crystal; space group; case; method; remark; result
BaFeSi3 (100); I4mm; 12.7 Å film; HISS; -; "DOS within ~0.2 eV of EF 0.206 states/eV per atom; DOS spin polarization near EF -3.83 %; maximum spin magnetic moment on a single atom 2.788 Bohr magnetons"
HfTiSnS6; R3; zirconium-on-hafnium substitution (Zr_Hf), 1 in 4; r²SCAN+D3(BJ); -; "lattice parameter a 6.205 angstrom; c-axis length 17.58 angstrom; average distance from the dopant site to its 6 nearest neighbors 2.564 angstrom; relative variation of the volume per atom 0.114 %"
MgTaRh2 (110); P4/mmm; 8.6 Å film; HSEsol+SOC; -; DOS within ~0.2 eV of EF 0.451 states/eV per atom
TlSe-type InGaTe2; I4/mcm; silicon-on-gallium substitution (Si_Ga), 1 in 8; HSE06; -; "calculated widest gap in the density of states around EF 0.221 eV; calculated E_gap (HOMO-LUMO) 0.000 eV"
PbTe2 (001); Pa-3; 3.8 Å film; r²SCAN+rVV10; doubtful; work function φ 4.05 eV
Zr3Ir2NiZnAl2 (010); Amm2; 12.2 Å film; r²SCAN; -; work function φ 4.07 eV
Mg2CdO3; Cc; neutral oxygen-site vacancy (V_O) (site 1 of 3), 36-atom cell; LDA; -; "calculated widest gap in the density of states around EF 1.628 eV; calculated E_gap (HOMO-LUMO) 1.628 eV"
Cd3Ga2GeO8; Cm; neutral Cd vacancy (site 2 of 3), 28-atom cell, from the pure elements; HSE06; doubtful: it includes the strain energy of another functional's geometry; ΔEf 4.47 eV
CrPd3Cu3; P63/m; -; r²SCAN; not the ground state; net magnetization 0.58 Bohr magnetons per atom
Cd6S2SeTe3; Cm; neutral interstitial copper (Cu_i), 36-atom cell; AK13; -; "calculated widest gap in the density of states around EF 1.678 eV; calculated E_gap (HOMO-LUMO) 0.000 eV"
V4CoOs3; Im-3m; -; LDA; -; mean atomic volume 12.7 Å^3/atom
MgZrO3; R-3; -; r²SCAN+SOC; -; calculated band gap Eg 5.18 eV
NiAs-type SnCu; -; titanium-on-tin substitution (Ti_Sn), 1 in 16; LDA; doubtful: it includes the strain energy of another functional's geometry; substitution energy E_sub 1.08 eV
YHfNi2Al4 (010); Amm2; 6.1 Å film; r²SCAN; -; DOS within ~0.2 eV of EF 0.724 states/eV per atom
Pt2Ag; P2/m; -; PBEsol; -; "lattice parameter a 3.933 angstrom; unit-cell parameter b 3.984 angstrom; c-axis length 6.220 angstrom; ρ_calc 17.88 g/cm³; mean NN distance 2.765 angstrom; Pt–neighbour distance averaged over the 12 closest atoms 2.793 angstrom"
Ge2Si; Cm; neutral germanium-on-silicon antisite defect (Ge_Si) (site 1 of 4), 72-atom cell, Ge-rich; HSE06; doubtful: it includes the strain energy of another functional's geometry; ΔEf 0.06 eV
MgHgO2; R-3m; -; PBEsol; -; "lattice parameter a 3.200 angstrom; c-axis length 17.98 angstrom; ρ_calc 8.026 g/cm³; mean NN distance 2.006 angstrom; Mg–neighbour distance averaged over the 6 closest atoms 2.113 angstrom"
Ir; -; (0001) film, about 13 Å thick; HSE06; -; calculated band gap Eg 0.00 eV
Ba2HgAsSb (100); P21/m; 15.3 Å film; vdW-DF3-opt1; -; calculated band gap Eg 0.32 eV
CaCo2B2N; I4/mmm; -; PBEsol+SOC; -; net magnetization 0.07 Bohr magnetons per atom
La4YSe5; I4/m; -; r²SCAN+SOC; doubtful: it includes the strain energy of another functional's geometry; enthalpy of formation -2.20 eV/atom
Fr2Tl3I5 (010); C2/m; 10.1 Å film; PET-MAD-S 1.6 (machine-learned potential); -; surface energy per unit area 0.16 J m-2
MnFe2Pt8; C2/m; -; r²SCAN; -; "DOS within ~0.4 eV of EF 0.697 states/eV per atom; DOS spin polarization near EF -19.16 %; maximum spin magnetic moment on a single atom 4.147 Bohr magnetons"
Pd2SnP; Pnma; -; r²SCAN+SOC; -; calculated band gap Eg 0.00 eV
KAg2AlF6; R-3; lead-on-aluminum substitution (Pb_Al), 1 in 4; TM; -; "total spin magnetic moment of the cell 0.999 Bohr magnetons; maximum spin magnetic moment on a single atom 0.159 Bohr magnetons"
MgY5Sc4 (110); P4/mmm; 9.7 Å film; WC; -; DOS within ~0.2 eV of EF 1.939 states/eV per atom
Mg2CdZnO4 (010); Cm; 5.0 Å film; r²SCAN; -; surface energy per unit area 1.23 J m-2
ScNb2Si2 (100); P4/mbm; 6.9 Å film; r²SCAN+D3(BJ)-ATM; -; calculated band gap Eg 0.00 eV
CsKAs3; Fmmm; -; r²SCAN+D4; -; enthalpy of formation -0.53 eV/atom
CaRu6P4; P-6m2; neutral ruthenium-site vacancy (V_Ru) (11-fold site), 33-atom cell; r²SCAN; -; DOS within ~0.4 eV of EF 0.553 states/eV per atom
Na4NpO5; I4/m; neutral oxygen-site vacancy (V_O) (6-fold site), 30-atom cell, from the pure elements; r²SCAN; doubtful: it includes the strain energy of another functional's geometry; ΔEf 5.12 eV
CaGa2Sn (001); Pnma; 11.3 Å film; PBEsol; -; work function φ 4.17 eV